PBEsol run on CuV2O6 (space group P-1), (110) surface, 12.8 Å film finished: electron affinity = 7.40 eV
r2SCAN run on cubic Cs2LiFeCl6(110) surface (space group Fm-3m, #225), 14.1 Å film (remark: not the ground state) finished: electron affinity = 5.65 eV
LDA+U run on monoclinic BaV2O6(010) surface (space group P2_1/c, #14), 7.9 Å film finished: electron affinity = 3.81 eV
PBEsol run on rhombohedral GaAlAsSb(11-20) surface (space group R3m, #160), 6.3 Å film finished: electron affinity = 4.91 eV
HSE06 run on tetragonal GaAs(100) surface (space group P4_2/mnm, #136), 10.4 Å film finished: electron affinity = 3.82 eV; vs lab value: GaAs (F-43m): electron affinity 4 eV (single crystal, (100) face, photoemission yield spectroscopy)
LDA run on YO2 (space group C2/m), (010) surface, 7.4 Å film finished: electron affinity = 1.75 eV
LDA run on tetragonal SrCu2SiS4(100) surface (space group I-42m, #121), 12.3 Å film finished: electron affinity = 3.23 eV
HSE06 run on orthorhombic InGaAlP3(110) surface (space group Cmc2_1, #36), 3.9 Å film finished: electron affinity = 3.16 eV
HSE06 run on monoclinic Tl5BiTe4(100) surface (space group C2/m, #12), 9.6 Å film finished: electron affinity = 3.07 eV
TASK run on orthorhombic BaCrO4(001) surface (space group Cmcm, #63), 11.9 Å film finished: electron affinity = 3.98 eV
optB88-vdW run on PtSe2 (space group R-3m), sheet, 5 layers finished: electron affinity = 4.83 eV
r2SCAN run on rhombohedral ZnHfN2(11-20) surface (space group R-3m, #166), 8.3 Å film finished: electron affinity = 2.68 eV
LDA run on triclinic Cd2CuP2O8(001) surface (space group P-1, #2), 19.5 Å film finished: electron affinity = 5.69 eV
HISS run on tetragonal NaAg2AsO4(100) surface (space group I-42m, #121), 4.9 Å film finished: electron affinity = 3.14 eV
TM run on orthorhombic LaTaN2O(010) surface (space group Pbcm, #57), 8.4 Å film finished: electron affinity = 3.22 eV
mTASK run on cubic SnPo(110) surface (space group F-43m, #216), 10.2 Å film finished: electron affinity = 3.63 eV